Q: What does HSE06 ΔSCF on r2SCAN geometries give for an O atom (neighbours Ga at 1.84 Å (which has 4 O), Zn at 1.92 Å (4 O), Zn at 2.04 Å (4 O), Zn at 2.39 Å (4 O); 2.91 Å from the defect) at an O vacancy holding one H (charge -1; as H on metal; the missing O was bonded to 1 In, 1 Ga and 1 Zn; nearest metals Ga at 1.5 Å, Zn at 1.9 Å, In at 2.0 Å, Zn at 3.4 Å and Zn at 3.7 Å) in amorphous In-Ga-Zn oxide (In:Ga:Zn = 2:1:2) (remark: not checked against measurements; a learned potential made the glass; it may ionize in a larger cell; metals trap two of the electrons, and in HSE06 such forms are almost never as stable as charge +1; without the cell's charged background, about 0.2 eV higher per unit of positive charge)?
A: The O 1s chemical shift in binding energy, referenced to the average of all O sites in the defect-free film is 0.49 eV.

Q: What does LAK ΔSCF on r2SCAN geometries give for an In atom (with a share of the trapped electrons; neighbours O at 2.25, 2.30, 2.35 and 2.44 Å; nearest metal Zn at 3.21 Å; 2.29 Å from the defect) at an O vacancy (charge 0; the missing O was bonded to 1 In, 1 Ga and 1 Zn; nearest metals In at 2.3 Å, Zn at 2.3 Å, Ga at 2.6 Å, Ga at 2.6 Å and Zn at 3.2 Å) in amorphous In-Ga-Zn-O (In:Ga:Zn = 1:4:1) (remark: not checked against measurements; a learned potential made the glass; it may ionize in a larger cell; includes a lasting rearrangement of the glass)?
A: The In 3d chemical shift in binding energy, referenced to the average of all In sites in the defect-free film is -1.15 eV.

Task: estimate the PBEsol result for the band of the antisymmetric C-H stretch of CH3 bonded to C (2 modes per cell) at the reacting site after the step O-H* + O-Si(nPr)Cl2* → (O)2Si(nPr)Cl* + HCl (earlier: Si(nPr)Cl3 binds at O-H and loses Cl as HCl) on amorphous SiO<sub>2</sub> with 4.1 OH/nm² (simulation cell of 1.5 nm²) (remark: not checked against measurements; one small patch, and a learned potential made the glass; the product may have lower forms).
Answer: per-cell infrared absorption intensity for light polarized normal to the surface 2.2 km/mol

Q: What does r2SCAN+rVV10 give for interfacial Pt in the Cu(111)/two-layer graphene coincidence supercell (solute coverage of one atom per 0.66 nm², surface unit cells matched 12:13, relative rotation 16.1°, -1.5% and -1.5% strain on graphene) (remark: not checked against measurements; an idealized interface, with no sites tried inside the graphene)?
A: The free-surface segregation energy from a substitutional site in bulk Cu (negative if bound) (solute on the graphene fracture surface) is 4.98 eV.

Q: What does PBEsol give for the band of the C-H stretch of CH3 bonded to N (the lower in wavenumber of 2 such; one mode per cell) at the reacting site after the step SiMe3(NMe2) → SiMe3* + NMe2* on adsorbate-free monoclinic ZrO<sub>2</sub>(-111) (simulation cell of 1.3 nm²) (remark: such values missed their lab check in r2SCAN+rVV10; the product may have lower forms)?
A: The harmonic wavenumber is 2655 cm⁻¹.

Q: What does r2SCAN with HSE06 band edges give for Br on O's site in MgAl2O4 spinel (space group Fd-3m) (in the growth that favours it most, with chemical potentials relative to the elements of -2.21 eV for Br and -5.51 eV for O) (remark: not converged with the cell's size; not checked against measurements)?
A: The defect formation energy at the valence band maximum (q = +2) is -1.58 eV, the defect formation energy at the valence band maximum (q = +1) is -1.04 eV, the defect formation energy at the valence band maximum (q = -1) is 13.91 eV and the defect formation energy with E<sub>F</sub> halfway between the VBM and CBM is 2.55 eV.

Task: estimate the r2SCAN+rVV10 result for a (001)-oriented polar orthorhombic Hf<sub>0.5</sub>Zr<sub>0.5</sub>O<sub>2</sub> film (space group Pca2_1) between two short-circuited RuAl(110) electrodes (8 cation planes thick, ordered alloy, CsCl-type RuAl strained to fit the film, abrupt single-domain model, polarization counted from cubic fluorite, with 1/2 N added for each outermost cation at its top interface, polarized toward the top interface, at the interface that the polarization points away from) (remark: not checked against measurements).
Answer: areal number density of film O to electrode Al contacts 7.6 per nm², closest O(film)···Al(electrode) contact 1.82 Å, avg. contact length, film O to electrode Al 1.86 Å, areal number density of film O to electrode Ru contacts 11.4 per nm², closest O(film)···Ru(electrode) contact 2.13 Å and avg. contact length, film O to electrode Ru 2.22 Å

Task: estimate the harmonic transition-state theory on r2SCAN+rVV10//rev-vdW-DF2 result for the surface reaction CH<sub>2</sub>CN_ads → CHCN_ads + H_ads on CoSi<sub>2</sub>(110), Co/Si termination (remark: the same calculation in rev-vdW-DF2 missed its lab check on barriers).
Answer: decadic logarithm of the forward rate coefficient in s⁻¹ at 200 °C 9.5, decadic logarithm of the forward rate coefficient in s⁻¹ at 300 °C 10.2, decadic logarithm of the forward rate coefficient in s⁻¹ at 400 °C 10.7 and log10 of the reverse reaction rate per site in s⁻¹ at unit coverages and 300 °C 6.9

Q: What does r2SCAN on HSE06 geometries give for a P<sub>Si</sub> center in zircon-type ZrSiO<sub>4</sub> (charge -2, spin 1/2, about C1 symmetry, nucleus: O with 1 Si at 1.66 Å and 2 Zr at 2.08 to 2.31 Å, 2.87 Å from the atom with the most spin) (remark: this charge is never the stable one; in a test radical the isotropic part was over 25% off the all-electron value)?
A: The isotropic ¹⁷O HFCC is -14.9 MHz and the anisotropic ¹⁷O hyperfine coupling constant b (A∥ = a + 2b) is -1.67 MHz.

Q: What does r2SCAN give for Pd on Ga's site in zinc-blende GaAs (space group F-43m) (net spin 2 μB at charge -1 and 1 μB at charge -2) (remark: the spin is unsure)?
A: The mass-weighted lattice relaxation ΔQ between the -1 and -2 charge states is 2.79 amu^½ Å and the largest shift in atomic position between the relaxed -1 and -2 charge states is 0.10 Å.

Task: estimate the r2SCAN result for a regular Si atom (as a self-trapping site) near the interface of HfO2/SiO2 on Si(110) (in a-SiO<sub>2</sub> at a distance of 2.4 Å from interface 1, where the upper Si(110) surface meets SiO<sub>2</sub>, at a position bonded to 4 O) (remark: one site in one model; shallow levels aren't counted).
Answer: charge state of lowest formation energy over the whole Si band gap 0.00 e

Task: estimate the transition-state theory with Eckart tunneling on ωB97M-V//ωB97X-D3(BJ) result for the gas-phase reaction SnHCl<sub>3</sub> + H<sub>2</sub> → SnH<sub>2</sub>Cl<sub>2</sub> + HCl (remark: this method missed its lab check on rates).
Answer: log10 of the bimolecular rate constant in cm³/(molecule·s) at 100 °C (high-pressure limit) -37.7, log10 of the bimolecular rate constant in cm³/(molecule·s) at 200 °C (high-pressure limit) -32.1, log10 of the bimolecular rate constant in cm³/(molecule·s) at 300 °C (high-pressure limit) -28.5 and log10 of the bimolecular rate constant in cm³/(molecule·s) at 400 °C (high-pressure limit) -25.9

Task: estimate the HSE06 result for diffusion of oxygen-site carbon via oxygen vacancies in theta-alumina (path: the lowest for long-range travel along one line, charge -2) (remark: not checked against measurements).
Answer: migration barrier 3.96 eV

Task: estimate the (RPA+rSE)@PBEsol//r2SCAN+rVV10 result for the reaction HBr(g) → HBr(surface, split or whole) on bare SrO-terminated tetragonal SrTiO<sub>3</sub>(001) after adsorption of 9.9 HBr per nm² (cell area 1.21 nm²) (remark: not checked against measurements; a lower structure may exist; a rebuilt layer, which a real surface needn't reach; rSE may overbind here).
Answer: mean reaction energy between zero coverage and this coverage -1.64 eV

Q: What does HISS + transition-state theory with r2SCAN prefactors give for H_i defect in amorphous In-Si oxide, cation ratio In:Si = 14:1 (structure 5, 152 atoms per cell) (remark: a learned potential made the glass; the activation energy is too high, to judge by measurements on In-Ga-Zn oxides)?
A: The log10 diffusion coefficient (cm²/s) of the defect with charge +1 at T = 100 °C is -20.4, the log10 diffusion coefficient (cm²/s) of the defect with charge +1 at T = 200 °C is -16.4, the log10 diffusion coefficient (cm²/s) of the defect with charge +1 at T = 300 °C is -13.9 and the log10 diffusion coefficient (cm²/s) of the defect with charge +1 at T = 400 °C is -12.1.

Task: estimate the r2SCAN+rVV10 result for the ligand transfer F* + SOCl2 → Cl* + SOFCl, which hands Cl to a top La atom (originally bonded to 9 F) on LaF<sub>3</sub>(0001) (cell area 1.33 nm²).
Answer: d(Cl–La) of the new bond in the product 2.92 Å